Simulation summary

Calculations on the reaction O-H* + Ru(tmm)(CO)3 → O-Ru(CO)3(tmm·H)* (Ru(tmm)(CO)3 = tricarbonyl(trimethylenemethane)ruthenium) at a full inhibitor layer of (dimethylamino)dimethyl(octyl)silane (bound by SiMe2(nOct)(NMe2) + H* → SiC10H23* + C2H7N; 2.8 per nm²) on amorphous SiO2 with 4.1 OH/nm² (surface cell area 1.45 nm², p = 10 Pa) with transition-state theory on optB88-vdW//r2SCAN+rVV10 (remark: not checked against measurements; from a constrained structure, not a true saddle; one patch of a glass that a learned potential made; the final products' energy is unknown; the slab has a lower form; with estimated vibrations) yield a log10 of the net rate per site in s⁻¹ at 150 °C, ignoring competing reactions of -40.7, a log10 of the net rate per site in s⁻¹ at 250 °C, ignoring competing reactions of -33.2 and a log10 of the net rate per site in s⁻¹ at 350 °C, ignoring competing reactions of -28.2.